DFT results

r2SCAN+rVV10 gives the ligand transfer Cl* + CH3COOH → CH3COO* + HCl, which hands CH3COO to a top Mg atom (originally bonded to 5 Cl) on MgCl2(10-14) (cell area 1.56 nm²) a Bader charge of the reacting Mg atom at the transition state of 1.75 e, a Bader charge of the reacting Cl atom at the transition state of -0.38 e and a Bader charge of the reacting H atom at the transition state of 0.35 e.